Computed values

1. Pt(111) (clean surface), surface Pt atom (bonded to 9 Pt, and to Cl of the adsorbate; 0.1 Å above the adsorbate-free surface's top heavy atom) beside intact adsorbed MoO2Cl2, coverage 0.94 per nm²: RPBE ΔSCF on r2SCAN+rVV10 geometries (remark: its lab check passed, but had no case like this; partly dissociated, with a bond stretched by over 18%) BE(Pt 4f7/2) relative to the Fermi edge with single-line experimental calibration 71.22 eV, Pt 4f7/2 relative binding energy (substrate line set to zero) 0.16 eV